Task: estimate the r2SCAN result for the ThRu2B2 (111) surface in Fddd.
Answer: vacuum work function 3.13 eV

Task: estimate the r2SCAN result for the Mg3Al2 (520) surface in P4_132.
Answer: vacuum work function 3.84 eV

Task: estimate the r2SCAN result for the AcB6 (110) surface in Pm-3m.
Answer: vacuum work function 3.01 eV

Task: estimate the PBEsol result for the Hf2TiSi2 (210) surface in P4/mbm.
Answer: vacuum work function 3.98 eV

Q: What does r2SCAN give for the LaRuSiN (101) surface in P4/nmm?
A: The vacuum work function is 2.28 eV.

Q: What does r2SCAN give for the BaTaO3 (111) surface in Pm-3m?
A: The vacuum work function is 2.44 eV.

Q: What does r2SCAN give for the (111) surface of ScAg2Sn in P4/mmm?
A: The vacuum work function is 3.96 eV.

Task: estimate the r²SCAN+rVV10 result for the SrMg (210) surface in Pm-3m.
Answer: vacuum work function 2.87 eV